PBEsol on HSE06 geometries predicts that an O vacancy with added S (charge +4; 1.3 Å into the amorphous In3GaZn2O8 from the interface; nearest its centre are S at 0.0 Å, O at 1.6 Å and O at 1.7 Å) in a stack of all-amorphous Al₂O₃-on-In₃GaZn₂O₈ stack (remark: atoms' shifts narrowly missed their lab check; one small model of the interface; includes a wider rearrangement of the stack; atoms move off their sites; the passivant doesn't stay bonded at the defect) has a change in initial-state In 3d binding energy caused by the defect at one atom 3.5 Å from its centre of 1.27 eV, a change in initial-state O 1s binding energy caused by the defect at one atom 3.5 Å from its centre of 0.69 eV, a change in initial-state Al 2p binding energy caused by the defect at one atom 3.5 Å from its centre of 1.14 eV and a change in initial-state O 1s binding energy caused by the defect at one atom 3.7 Å from its centre of 0.95 eV.